First-principles data

r2SCAN+rVV10 gives MoOCl4 adsorbed on a full inhibitor layer of trimethoxy(propyl)silane (bound by Si(nPr)(OMe)3 → SiC5H13O2* + CH2O* + ½ H2; 2.0 per nm²) on bare Mo(110) slab (1.54 nm² cell) a closest Mo···Mo contact between the adsorbed molecule and the surface of 2.79 angstrom, a shortest distance from the molecule's O to the surface's Mo of 2.02 angstrom, a height of the precursor Mo atom above the topmost heavy atom of the undisturbed layer of -3.3 angstrom and a net charge of the adsorbed molecule by Bader charge analysis of -2.41 e.